Calculations on C13H10N4O5 in C2 (1.5 GPa) with HISS (remark: doubtful) yield a hole conductivity effective mass (directional harmonic mean) of 2.562 m0.
With PBEsol, we obtain for an atomically thin sheet of Ga2InTeSe2 (+3% in-plane uniaxial strain perpendicular to the shortest lattice vector) a hole conductivity effective mass (directional harmonic mean) of 0.221 m0, an energy relative to the unstrained structure of 4.889 meV per atom and an in-plane uniaxial stress (+ tensile, − compressive) of 1.618 N/m.
With LDA, we obtain for AlGa2B2N5 in Imm2 (+1.8% shear deformation between [010] and [001]) (remark: doubtful) a hole conductivity effective mass (directional harmonic mean) of 0.796 m0.
Calculations on C6H8Cl2N2Pd in P2/c with BEEF-vdW yield a hole conductivity effective mass (directional harmonic mean) of 1.196 m0.
Calculations on Sn3Br4I2 in P-3m1 (ε_biax = +2% in the (0001) plane) with rev-vdW-DF2 (remark: doubtful) yield a hole conductivity effective mass (directional harmonic mean) of 1.128 m0.
With LDA, we obtain for barium lead oxide (Ba3PbO4) in Cmmm a hole conductivity effective mass (directional harmonic mean) of 0.652 m0, a Hill-averaged shear modulus GH of 40.14 GPa, a modulus of elasticity (Hill average) of 105.0 GPa, a Poisson's ratio (Hill) of 0.308 and an isotropic aggregate VP of 4.424 km s⁻¹.
Calculations on Cs2SiH6 in Fm-3m (uniaxial strain ∥ [001]: +2%) with LDA yield a hole conductivity effective mass (directional harmonic mean) of 1.451 m0, an energy relative to the unstrained structure of 0.403 meV per atom and a σ_uniaxial (tensile > 0) of 0.481 GPa.
Calculations on zinc indium tin oxide (ZnIn2SnO6) in R3 with TASK yield a hole conductivity effective mass (directional harmonic mean) of 2.080 m0 and a median photon energy of the optical transitions of 10.46 eV.
Calculations on cadmium mercury zinc telluride (Cd2HgZn2Te5) in I-4m2 with r2SCAN yield a hole conductivity effective mass (directional harmonic mean) of 0.174 m0.
Calculations on MgSn5O6 in P4mm with r2SCAN+rVV10 yield a hole conductivity effective mass (directional harmonic mean) of 1.335 m0.
With WC, we obtain for BaLi2O2 in I41/amd a hole conductivity effective mass (directional harmonic mean) of 1.066 m0, a Hill-averaged shear modulus GH of 30.25 GPa, a modulus of elasticity (Hill average) of 78.59 GPa, a C11 of 108.5 GPa and a C12 of 23.65 GPa.
Calculations on cesium magnesium arsenide (Cs4MgAs2) in R-3m with r2SCAN yield a hole conductivity effective mass (directional harmonic mean) of 1.618 m0.
Calculations on C8H20AuF6N4P in C2/m with r2SCAN+D3(BJ) (remark: doubtful) yield a hole conductivity effective mass (directional harmonic mean) of 3.745 m0.
With rev-vdW-DF2, we obtain for SrBi2O4 in C2/m (-2% biaxial strain in the (100) plane) (remark: doubtful) a hole conductivity effective mass (directional harmonic mean) of 1.660 m0.
With r2SCAN+rVV10+SOC, we obtain for C10H8N2 in P21/c (remark: doubtful) a hole conductivity effective mass (directional harmonic mean) of 3.778 m0.
Calculations on C14H12O8S4 in P-1 (-1% biaxial strain in the (001) plane) with r2SCAN+D3(BJ) yield a hole conductivity effective mass (directional harmonic mean) of 2.095 m0.